Computed values

Calculations on the reaction cyclo[CCHCHCHCH]* → cyclo[CCCHCHCH]* + H* on Al3Ta(110) with non-spin-polarized r2SCAN+rVV10//rev-vdW-DF2 (remark: the same calculation in rev-vdW-DF2 missed its lab check; these minima needn't be the lowest) yield a forward activation energy from the local minimum immediately preceding the transition state of 1.238 eV and a reverse Ea from the product-side minimum next to the TS of 0.274 eV. With non-spin-polarized r2SCAN+rVV10//rev-vdW-DF2 in VASP, we obtain for the reaction CNH* → CN* + H* on C49-TiSi2(021) (remark: the same calculation in rev-vdW-DF2 missed its lab check; these minima needn't be the lowest) a forward activation energy from the local minimum immediately preceding the transition state of 0.060 eV and a reverse Ea from the product-side minimum next to the TS of 0.711 eV. Calculations on the reaction Ta(NH3)Cl2* → Ta(NH3)Cl* + Cl* on ε-TaN(10-11) with non-spin-polarized r2SCAN+rVV10//rev-vdW-DF2 in VASP (remark: the same calculation in rev-vdW-DF2 missed its lab check; these minima needn't be the lowest) yield a forward activation energy from the local minimum immediately preceding the transition state of 0.066 eV and a reverse Ea from the product-side minimum next to the TS of 0.587 eV. Calculations on the elementary step Ru(CH2CHCH2)* + * → Ru* + CH2CHCH2* on Ru(0001) with non-spin-polarized r2SCAN+rVV10//rev-vdW-DF2 in VASP (remark: the same calculation in rev-vdW-DF2 missed its lab check; these minima needn't be the lowest) yield a forward activation energy from the local minimum immediately preceding the transition state of 0.137 eV and a reverse Ea from the product-side minimum next to the TS of -0.007 eV. Calculations on the reaction Rh(cyclo[C(CHCH3)CHCHCHCH])* → Rh* + cyclo[C(CHCH3)CHCHCHCH]* on Rh(211) with non-spin-polarized r2SCAN+rVV10//rev-vdW-DF2 in VASP (remark: the same calculation in rev-vdW-DF2 missed its lab check; these minima needn't be the lowest) yield a forward activation energy from the local minimum immediately preceding the transition state of 0.143 eV and a reverse Ea from the product-side minimum next to the TS of 0.143 eV. Calculations on the reaction Al(C2H5)F* → Al(C2H5)* + F* on RuAl(100) with non-spin-polarized r2SCAN+rVV10//rev-vdW-DF2 in VASP (remark: the same calculation in rev-vdW-DF2 missed its lab check; these minima needn't be the lowest) yield a forward activation energy from the local minimum immediately preceding the transition state of 0.754 eV and a reverse Ea from the product-side minimum next to the TS of 0.265 eV. Calculations on the reaction SiHCl2* → SiHCl* + Cl* on CsCl-type RuSi(110) with non-spin-polarized r2SCAN+rVV10//rev-vdW-DF2 in VASP (remark: the same calculation in rev-vdW-DF2 missed its lab check; these minima needn't be the lowest) yield a forward activation energy from the local minimum immediately preceding the transition state of 0.797 eV and a reverse Ea from the product-side minimum next to the TS of 0.033 eV. With non-spin-polarized r2SCAN+rVV10//rev-vdW-DF2 in VASP, we obtain for the reaction CH3NC* → CH2NC* + H* on RhAl(110) (remark: the same calculation in rev-vdW-DF2 missed its lab check; these minima needn't be the lowest) a forward activation energy from the local minimum immediately preceding the transition state of 1.499 eV and a reverse Ea from the product-side minimum next to the TS of 0.062 eV. With non-spin-polarized r2SCAN+rVV10//rev-vdW-DF2, we obtain for the reaction CH2CCHCCH2* → CH2CCHCCH* + H* on Mo(111) (remark: the same calculation in rev-vdW-DF2 missed its lab check; these minima needn't be the lowest) a forward activation energy from the local minimum immediately preceding the transition state of 0.122 eV and a reverse Ea from the product-side minimum next to the TS of 0.298 eV. Calculations on the reaction cyclo[CCHCHCHCH]* → cyclo[CCCHCHCH]* + H* on Al3Sc(111) with non-spin-polarized r2SCAN+rVV10//rev-vdW-DF2 in VASP (remark: the same calculation in rev-vdW-DF2 missed its lab check; these minima needn't be the lowest) yield a forward activation energy from the local minimum immediately preceding the transition state of 1.303 eV and a reverse Ea from the product-side minimum next to the TS of 1.322 eV. Calculations on the decomposition of surface-bound CH2CO to surface-bound CH2C and oxygen adatom on Ir(211) with non-spin-polarized r2SCAN+rVV10//rev-vdW-DF2 in VASP (remark: the same calculation in rev-vdW-DF2 missed its lab check; these minima needn't be the lowest) yield a forward activation energy from the local minimum immediately preceding the transition state of 0.381 eV and a reverse Ea from the product-side minimum next to the TS of 0.617 eV. Calculations on the reaction SiH4* + Cl* → SiH3* + HCl* on MnP-type RhSi(011) with non-spin-polarized r2SCAN+rVV10//rev-vdW-DF2 (remark: the same calculation in rev-vdW-DF2 missed its lab check; these minima needn't be the lowest) yield a forward activation energy from the local minimum immediately preceding the transition state of 1.391 eV and a reverse Ea from the product-side minimum next to the TS of 0.500 eV. With non-spin-polarized r2SCAN+rVV10//rev-vdW-DF2, we obtain for the reaction SiF2(CH3)2* → SiF2CH3* + CH3* on W(110) (remark: the same calculation in rev-vdW-DF2 missed its lab check; these minima needn't be the lowest) a forward activation energy from the local minimum immediately preceding the transition state of 0.507 eV and a reverse Ea from the product-side minimum next to the TS of 1.117 eV. Calculations on the reaction SiH3I* → SiH3* + I* on TiSi(210) with non-spin-polarized r2SCAN+rVV10//rev-vdW-DF2 in VASP (remark: the same calculation in rev-vdW-DF2 missed its lab check; these minima needn't be the lowest) yield a forward activation energy from the local minimum immediately preceding the transition state of 0.009 eV and a reverse Ea from the product-side minimum next to the TS of 0.099 eV. Calculations on the reaction COH* → OH* + C* on NiSi(111) with non-spin-polarized r2SCAN+rVV10//rev-vdW-DF2 in VASP (remark: the same calculation in rev-vdW-DF2 missed its lab check; these minima needn't be the lowest) yield a forward activation energy from the local minimum immediately preceding the transition state of 0.168 eV and a reverse Ea from the product-side minimum next to the TS of 1.315 eV. With non-spin-polarized r2SCAN+rVV10//rev-vdW-DF2 in VASP, we obtain for N(CH3)3* → CH3N(CH2)CH3* + H* on IrAl(110) (remark: the same calculation in rev-vdW-DF2 missed its lab check; these minima needn't be the lowest) a forward activation energy from the local minimum immediately preceding the transition state of 0.330 eV and a reverse Ea from the product-side minimum next to the TS of 0.374 eV. Calculations on bond scission in adsorbed AlH2(N(CH3)3) yielding the adsorbates AlH2 and N(CH3)3 on the Cu(111) facet with non-spin-polarized r2SCAN+rVV10//rev-vdW-DF2 in VASP (remark: the same calculation in rev-vdW-DF2 missed its lab check; these minima needn't be the lowest) yield a forward activation energy from the local minimum immediately preceding the transition state of 0.839 eV and a reverse Ea from the product-side minimum next to the TS of 0.202 eV. With non-spin-polarized r2SCAN+rVV10//rev-vdW-DF2, we obtain for the reaction C2H4* → 2 CH2* on Al3Ti(110) (remark: the same calculation in rev-vdW-DF2 missed its lab check; these minima needn't be the lowest) a forward activation energy from the local minimum immediately preceding the transition state of 1.036 eV and a reverse Ea from the product-side minimum next to the TS of 1.368 eV. Calculations on bond scission in SiFN(CH3)2* to give N(CH3)2* and SiF* on the IrSi(011) facet with non-spin-polarized r2SCAN+rVV10//rev-vdW-DF2 (remark: the same calculation in rev-vdW-DF2 missed its lab check; these minima needn't be the lowest) yield a forward activation energy from the local minimum immediately preceding the transition state of 0.508 eV and a reverse Ea from the product-side minimum next to the TS of 0.214 eV. With non-spin-polarized r2SCAN+rVV10//rev-vdW-DF2, we obtain for SiH3CH2CHCH2* → SiH2CH2CHCH2* + H* on CoSi2(111) (remark: the same calculation in rev-vdW-DF2 missed its lab check; these minima needn't be the lowest) a forward activation energy from the local minimum immediately preceding the transition state of 0.172 eV and a reverse Ea from the product-side minimum next to the TS of 0.902 eV. With non-spin-polarized r2SCAN+rVV10//rev-vdW-DF2, we obtain for the reaction SiC* → C* + Si* on γ-TiAl(110) (remark: the same calculation in rev-vdW-DF2 missed its lab check; these minima needn't be the lowest) a forward activation energy from the local minimum immediately preceding the transition state of 0.741 eV and a reverse Ea from the product-side minimum next to the TS of 0.260 eV. With non-spin-polarized r2SCAN+rVV10//rev-vdW-DF2, we obtain for SiClF3* → SiClF2* + F* on NbSi2(10-12) (remark: the same calculation in rev-vdW-DF2 missed its lab check; these minima needn't be the lowest) a forward activation energy from the local minimum immediately preceding the transition state of 0.679 eV and a reverse Ea from the product-side minimum next to the TS of 0.306 eV. Calculations on the reaction SiIOH* → SiOH* + I* on tetragonal MoSi2(112) with non-spin-polarized r2SCAN+rVV10//rev-vdW-DF2 (remark: the same calculation in rev-vdW-DF2 missed its lab check; these minima needn't be the lowest) yield a forward activation energy from the local minimum immediately preceding the transition state of 0.098 eV and a reverse Ea from the product-side minimum next to the TS of 0.514 eV. With non-spin-polarized r2SCAN+rVV10//rev-vdW-DF2 in VASP, we obtain for the reaction cyclo[CCCHCHCH]* → CHCHCHCC* on δ-Ni2Si(100) (remark: the same calculation in rev-vdW-DF2 missed its lab check; these minima needn't be the lowest) a forward activation energy from the local minimum immediately preceding the transition state of 1.321 eV and a reverse Ea from the product-side minimum next to the TS of 0.212 eV.